Computed values

Task: estimate the r2SCAN meta-GGA result for CaYZnAl in P4mm.
Answer: bare Drude plasma energy 3.97 eV, minimum unscreened plasma energy over polarizations 3.67 eV, lowest plasmon energy ħω_pl 12.50 eV, solar absorptance αs (opaque) 43 %, luminous transmittance T_lum for a 10 nm thin film 23 % and width of the hyperbolic region 0.00 eV

Q: What does r2SCAN meta-GGA give for Sr₂Pd₆Ge in C2/m?
A: The PDOS(EF) of strontium 4d orbitals per eV per atom of Sr is 0.19, the PDOS(EF) of palladium 4d orbitals per eV per atom of Pd is 0.14, the PDOS(EF) of germanium 4s orbitals per eV per atom of Ge is 0.025 and the PDOS(EF) of germanium 4p orbitals per eV per atom of Ge is 0.34.

Q: What does r2SCAN meta-GGA give for SrMgP₂O₇ in P2₁/c?
A: The size of the Mg NMR quadrupolar coupling CQ is 10.2 MHz and the position of the highest-frequency peak in the magnesium NQR spectrum is 2.99 MHz.

Task: estimate the r2SCAN meta-GGA result for CaGa₂O(BO₃)₂ in R32.
Answer: per-atom electron population of the occupied O(2p) states 5.0 and normalized first moment of the occupied O 2p projected density of states about the VBM -2.60 eV

Q: What does r2SCAN meta-GGA give for Ca₈PtZn₂ in C2/m?
A: The heat of formation is -0.27 eV atom⁻¹.

Q: What does r2SCAN meta-GGA give for ScZnSi in P63/mmc?
A: The PDOS(EF) of scandium 3d orbitals per eV per atom of Sc is 0.76, the PDOS(EF) of zinc 3d orbitals per eV per atom of Zn is 0.011 and the PDOS(EF) of silicon 3p orbitals per eV per atom of Si is 0.13.

Q: What does r2SCAN meta-GGA give for Zr₄CN₃ in R3̄m?
A: The average Bader volume of Zr is 11.5 Å^3, the average Bader volume of C is 14.0 Å^3 and the average Bader volume of N is 12.9 Å^3.

Q: What does r2SCAN meta-GGA give for Mg₃In₅Ga₃ in P6̄2m?
A: The width of the hyperbolic region is 0.00 eV and the average interband dielectric loss factor ε″ over the 800–2500 nm band is 74.